First-principles data

Q: What does r2SCAN+rVV10 give for wurtzite Al$_{0.75}$Sc$_{0.25}$N:Ge with 12.5% cation-site substitution and 4.17% of cation sites vacant for charge compensation (fully relaxed, one Al$_{28}$Sc$_{12}$Ge$_6$N$_{48}$ SQS, uniform switching through the layered hexagonal (P6_3/mmc) structure) (remark: this method missed its lab check; real films switch at far lower fields)?
A: The ideal coercive field from the steepest point of the switching energy profile, forward is 19.7 MV/cm and the intrinsic coercive field for backward switching, from the steepest slope of the energy path is 20.5 MV/cm.